Task: estimate the DFT-PBEsol result for RaSrSTe (space group #160).
Answer: lowest ω_opt(Γ) (< 0 if imaginary) 67.95 1/cm, mean high-frequency relative permittivity 5.692, n_avg (long-wavelength limit, mean over directions) 2.386 and double refraction (ne − no) -0.003

Task: estimate the vdW-DF2 result for germanium carbide (space group #194) (uniaxial strain ∥ [0001]: -2.4%).
Answer: lowest ω_opt(Γ) (< 0 if imaginary) 41.40 1/cm

Q: What does DFT-PBEsol give for Cs₂AuRhCl₆ (space group #225)?
A: The lowest ω_opt(Γ) (< 0 if imaginary) is 47.42 1/cm, the reflectance at 589 nm is 50.37 %, the refractive index at 589 nm is 1.373, the extinction coefficient κ (λ = 589 nm) is 2.331, the refractive index at 193 nm is 2.126 and the extinction coefficient κ (λ = 193 nm) is 0.418.

Q: What does DFT-PBEsol give for MoRh₃Al₂ (space group #123)?
A: The lowest ω_opt(Γ) (< 0 if imaginary) is 116.5 1/cm.

Q: What does DFT-PBEsol give for Ti₂W₅ (space group #12)?
A: The lowest ω_opt(Γ) (< 0 if imaginary) is 109.0 1/cm.

Task: estimate the r²SCAN+D3(BJ) result for C48H20Cl4 (space group P-1) (at 2 GPa).
Answer: lowest ω_opt(Γ) (< 0 if imaginary) 46.82 1/cm

Q: What does DFT-HSE06 give for V₃Ga₃Al₂ (space group #47)?
A: The lowest ω_opt(Γ) (< 0 if imaginary) is 118.1 1/cm.

Q: What does GFN1-xTB (tight binding) give for CSi₇ (space group #121)?
A: The lowest ω_opt(Γ) (< 0 if imaginary) is 154.0 1/cm.

Task: estimate the PET-OMAD-S (machine-learned potential) result for CaIn₂PbCl₆ (space group #146).
Answer: lowest ω_opt(Γ) (< 0 if imaginary) 43.74 1/cm

Task: estimate the PET-OMat-S (machine-learned potential) result for Pt₂NbGe₂ (space group #139).
Answer: lowest ω_opt(Γ) (< 0 if imaginary) -45.23 1/cm

Task: estimate the MACE-MPA-0 (machine-learned potential) result for BiSeO (space group I4/mmm).
Answer: lowest ω_opt(Γ) (< 0 if imaginary) 41.96 1/cm

Q: What does PET-OMat-S (machine-learned potential) give for FeCoPb (space group #194)?
A: The lowest ω_opt(Γ) (< 0 if imaginary) is 30.99 1/cm.

Task: estimate the PET-OMat-S (machine-learned potential) result for Fe₂CoPd (space group #139).
Answer: lowest ω_opt(Γ) (< 0 if imaginary) 118.1 1/cm

Task: estimate the DFT-r2SCAN result for SrCuSb (space group P4/nmm) (remark: doubtful: differences from other cells or methods may come from unequal k-meshes, smearings or other settings).
Answer: lowest ω_opt(Γ) (< 0 if imaginary) -34.44 1/cm

Q: What does DFT-HSE06 give for Ta₄InSnC₂ (space group #187)?
A: The lowest ω_opt(Γ) (< 0 if imaginary) is 54.60 1/cm.

Q: What does PET-OMat-S (machine-learned potential) give for SrLuCuS₂Se (space group #63)?
A: The lowest ω_opt(Γ) (< 0 if imaginary) is 37.56 1/cm.

Q: What does DFT-r2SCAN give for CaAuAs (space group #187)?
A: The lowest ω_opt(Γ) (< 0 if imaginary) is 31.23 1/cm.

Q: What does DFT (LDA) give for carbon disulfide (space group #64) (remark: doubtful: it relaxed to a cell whose proportions differ from the given one's by over 8%)?
A: The lowest ω_opt(Γ) (< 0 if imaginary) is 51.82 1/cm.

Task: estimate the rVV10 result for C₆H₁₅N₃O₇ (space group #4) (external pressure of 3 GPa).
Answer: lowest ω_opt(Γ) (< 0 if imaginary) 41.85 1/cm

Q: What does MACE-MPA-0 (machine-learned potential) give for Pb₃Sc₂O₆ (space group #139)?
A: The lowest ω_opt(Γ) (< 0 if imaginary) is -79.68 1/cm.

Task: estimate the Stillinger-Weber (force field) result for Cd₃Hg₃S₂Te₄ (space group #6).
Answer: lowest ω_opt(Γ) (< 0 if imaginary) 37.82 1/cm

Q: What does DFT-PBEsol give for Rh₂CoBi (space group #139)?
A: The lowest ω_opt(Γ) (< 0 if imaginary) is 116.2 1/cm.

Q: What does vdW-DF-cx give for a two-dimensional (2D) nanosheet of GeSeTe?
A: The lowest ω_opt(Γ) (< 0 if imaginary) is 77.53 1/cm.

Task: estimate the SevenNet-0 (machine-learned potential) result for Sc₄Sb₂AsP (space group #164).
Answer: lowest ω_opt(Γ) (< 0 if imaginary) 56.12 1/cm

Q: What does MACE-MPA-0 (machine-learned potential) give for CdSnSeTe (space group #119)?
A: The lowest ω_opt(Γ) (< 0 if imaginary) is -35.29 1/cm.

Q: What does PET-MAD-S 1.6 (machine-learned potential) give for Cd₂Zn₄SSe₅ (space group #8)?
A: The lowest ω_opt(Γ) (< 0 if imaginary) is 42.68 1/cm.

Q: What does DFT-r2SCAN give for cubic magnesium silicide (uniaxial strain ∥ [111]: +1.6%)?
A: The lowest ω_opt(Γ) (< 0 if imaginary) is 259.8 1/cm.

Task: estimate the DFT (LDA) result for silicon (space group #12).
Answer: lowest ω_opt(Γ) (< 0 if imaginary) 76.67 1/cm

Q: What does PET-OMat-S (machine-learned potential) give for HfAlNbN3 (space group P3m1)?
A: The lowest ω_opt(Γ) (< 0 if imaginary) is 133.9 1/cm.

Task: estimate the PET-MAD-S 1.6 (machine-learned potential) result for Sn6S2OTe3 (space group C2/m).
Answer: lowest ω_opt(Γ) (< 0 if imaginary) -234.5 1/cm

Task: estimate the HSEsol result for Ta₆C (space group #162).
Answer: lowest ω_opt(Γ) (< 0 if imaginary) 10.61 1/cm

Q: What does PET-OMAD-S (machine-learned potential) give for RbNiO6I (space group P312)?
A: The lowest ω_opt(Γ) (< 0 if imaginary) is 69.84 1/cm.